Q: What does DFT (r2SCAN) give for diffusion of the pair of substitutional As and a vacancy on Si sites along the Σ11 (113)[1-10] symmetric tilt grain boundary in fluorite NiSi2 (remark: not checked against measurements)?
A: The segregation energy from the same defect in bulk NiSi2 (negative if bound) is -0.80 eV.